DFT results

crystal  space group  functional  remark  hydrogen adsorption energy minus oxygen adsorption energy with the r2SCAN meta-GGA functional [eV]
tetragonal BaIn6  P4/nbm  r2SCAN  +0.58 eV and +1.02 eV on other faces  0.58
monoclinic BaAu11In  C2/m  r2SCAN  −0.69 eV and −0.92 eV on other faces  -1.50